Calculated properties

Compound; Symmetry; Case; Functional; Remark; Distance between Re and its nearest neighbor Se in the 0 charge state [Å]; Displacement of Re from the lattice site in charge state 0 [Å]; Distance between Re and its nearest neighbor Se in the -1 charge state [Å]; Displacement of Re from the lattice site in charge state -1 [Å]
orthorhombic Sb2Se3; Pnma; Re_Sb, Wyckoff position 4c, coordinated by 5 Se at an average distance of 2.84 Å; r2SCAN+rVV10; this charge state isn't settled; 2.39; 0.31; 2.41; 0.27